Calculated properties

Formula, Space group, System, Functional, Result
SrScSi4N7, P6_3mc, at 300 K, DFT (r2SCAN), third-order anharmonic force in classically sampled thermal configurations as a percent of the harmonic force 12; percentage of the inverse lifetime of heat-carrying phonons due to four-phonon collisions 9; off-diagonal contribution to lattice thermal conductivity in percent 3
Ba7Ti2Nb4O21, R-3m, -, DFT (r2SCAN), √⟨u_c²⟩ of O at 298 K 0.087 angstrom; 298 K rms displacement ⟨u_⊥c²⟩^(1/2) of oxygen atoms 0.089 angstrom